{"formula": "OH-terminated monoclinic HfO₂(1̄11) (2.3 terminal and 2.3 bridging OH nm⁻²)", "case": "bis(ethylcyclopentadienyl)ruthenium adsorbed on a full inhibitor layer of aniline (bound by aniline + OH* → C6H6N* + H2O; 4.6 per nm²), less one molecule per cell,, surface cell area 1.31 nm²", "xc": "rev-vdW-DF2//r²SCAN+rVV10", "remark": "not checked against measurements", "molecular adsorption energy (negative if bound) [eV]": -0.71}
{"formula": "bare TiN(100)", "case": "reaction [C6H12S]H* + RuO4 → [C6H12S]ORuO2(OH)* at a full inhibitor layer of hexanethiol (bound by HexSH → C6H13S* + ½ H2; 5.6 per nm²), 1.78 nm² cell", "xc": "rev-vdW-DF2//r²SCAN+rVV10", "remark": "not checked against measurements", "reaction energy (from the separated reactants to the adsorbed products) [eV]": -1.03}
{"formula": "methyl-functionalized amorphous SiO₂ (model of SiOCH) with 2.8 Si-CH₃/nm² and 1.4 OH/nm²", "case": "reaction Ru(tmm)(CO)3 → Ru(tmm)(CO)2* + CO (Ru(tmm)(CO)3 = tricarbonyl(trimethylenemethane)ruthenium) at a full inhibitor layer of (tert-butyl)(dimethylamino)dimethylsilane (bound by SiMe2(tBu)(NMe2) + H* → SiC6H15* + C2H7N; 0.7 per nm²), surface cell area 1.45 nm²", "xc": "optB88-vdW//r²SCAN+rVV10", "remark": "not checked against measurements; a spectator ligand has slipped on or left its metal; from a constrained structure, not a true saddle; one patch of a glass that a learned potential made; the constraint may raise the top; the slab may have a lower form; the true top may be higher", "transition-state energy (relative to the separated reactants) [eV]": 1.46, "activation barrier (from the adsorbed state) [eV]": 2.23, "shift of the transition-state energy by the inhibitor (inhibited less uninhibited surface, each at its best site) [eV]": 0.51}
{"formula": "clean W(110) surface", "case": "reaction Hf(NEtMe)4 → C12H31HfN4* + H* (by C-H scission; Hf(NEtMe)4 = tetrakis(ethylmethylamido)hafnium) at a full inhibitor layer of butanethiol (bound by BuSH → C4H9S* + ½ H2; 6.1 per nm²), less one molecule per cell,, surface cell area 1.48 nm²", "xc": "rev-vdW-DF2//r²SCAN+rVV10", "remark": "not checked against measurements; the reference layer relaxed to a lower form", "reaction energy (from the separated reactants to the adsorbed products) [eV]": 1.61}